Simulation summary

The P$_{\mathrm{C}}$-F$_{\mathrm{i}}$ complex in 4H-SiC [P6$_{3}$mc] (4H polytype, charge 0, on the C site with 4 Si at 1.88 to 1.90 Å, atom: P with 4 Si at 2.10 to 2.18 Å and 1 F at 2.25 Å, part of the defect) was studied in PBEsol ΔSCF on r²SCAN geometries (remark: such values missed their lab check, which had only other elements), where its P 2p core-level binding energy shift relative to substitutional P on the Si site in charge state +1 equals -3.33 eV.

The P$_{\mathrm{N}}$-H$_{\mathrm{i}}$ complex in GaN (charge +1, atom: P with 4 Ga at 2.18 to 2.25 Å, part of the defect) was studied in PBEsol ΔSCF on r²SCAN geometries (remark: such values missed their lab check, which had only other elements), where its P 2p core-level binding energy shift relative to substitutional P on the Ga site in charge state +2 equals -5.01 eV.

Within HSE06 ΔSCF on r²SCAN geometries, the P$_{\mathrm{Si}}$-H$_{\mathrm{i}}$ complex in β-Si$_{3}$N$_{4}$ (charge -2, atom: P with 2 N at 1.79 to 1.81 Å and 1 Si at 2.23 Å, part of the defect) (remark: such values missed their lab check, which had only other elements) is found to have a P 2p core-level binding energy shift relative to substitutional P on the Si site in charge state +1 of -6.55 eV.

Within HSE06 ΔSCF on r²SCAN geometries, Sn on In's site in zinc-blende InP [F-43m] (charge +1, atom: P with 1 Sn at 2.53 Å and 3 In at 2.60 Å, 2.5 Å from the defect) (remark: such values missed their lab check, which had only other elements; one k-point can split like atoms by about 0.3 eV) is found to have an E$_{B}$(P 2p) − E$_{B}$(P 2p, perfect crystal) of 0.59 eV.

Within HSE06 ΔSCF on r²SCAN geometries, P on O's site in wurtzite ZnO [P63mc] (charge -1, atom: P with 4 Zn at 2.21 Å, part of the defect) (remark: such values missed their lab check, which had only other elements) is found to have a P 2p core-level binding energy shift relative to substitutional P on the Zn site in charge state +3 of -9.26 eV.

Within PBEsol ΔSCF on r²SCAN geometries, the P$_{\mathrm{Si}}$ defect in zincblende SiGe (an ordered alloy, charge +1, atom: P with 4 Ge at 2.41 Å, part of the defect) (remark: such values missed their lab check, which had only other elements; metastable, as the same atoms form a lower defect; one k-point can split like atoms by about 0.3 eV) is found to have a P 2p core-level binding energy shift relative to substitutional P on the Ge site in charge state +1 of -0.24 eV.

F on O's site next to P on Si's site in Si2N2O [Cmc21] (charge 0, atom: P with 3 N at 1.73 to 1.76 Å, part of the defect) was studied in r²SCAN ΔSCF (remark: such values missed their lab check, which had only other elements), where its P 2p core-level binding energy shift relative to substitutional P on the Si site in charge state +1 equals -3.59 eV, its initial-state term of ΔE$_{B}$(P 2p) (reference: P on the Si site, defect charge +1) equals -3.46 eV and its final-state contribution to the P 2p core-level shift relative to P on the Si site in charge state +1 equals -0.13 eV.

The P$_{\mathrm{Si}}$-S$_{\mathrm{O}}$ complex in alpha-quartz SiO$_{2}$ (charge -1, atom: P with 3 O at 1.65 to 1.68 Å, part of the defect) was studied in PBEsol ΔSCF on r²SCAN geometries (remark: such values missed their lab check, which had only other elements), where its P 2p core-level binding energy shift relative to substitutional P on the Si site in charge state +1 equals -5.11 eV.

Within HSE06 ΔSCF on r²SCAN geometries, the P$_{\mathrm{O}}$ defect in monoclinic HfO$_{2}$ (charge +1, on the O site with 3 Hf at 2.04 to 2.14 Å, atom: P with 1 O at 1.78 Å and 3 Hf at 2.48 to 2.56 Å, part of the defect) (remark: such values missed their lab check, which had only other elements) is found to have a P 2p core-level binding energy shift relative to substitutional P on the Hf site in charge state +1 of -5.73 eV.

Within PBEsol ΔSCF on r²SCAN geometries, the P$_{\mathrm{Al}}$ defect in AlN (charge 0, atom: P with 3 N at 1.78 Å, part of the defect) (remark: such values missed their lab check, which had only other elements) is found to have a P 2p core-level binding energy shift relative to substitutional P on the Al site in charge state +2 of -3.08 eV.

Within HSE06 ΔSCF on r²SCAN geometries, P on Al's site in α-Al2O3 [R-3c] (charge 0, atom: P with 3 O at 1.73 Å, part of the defect) (remark: such values missed their lab check, which had only other elements) is found to have a P 2p core-level binding energy shift relative to substitutional P on the Al site in charge state +2 of -3.72 eV.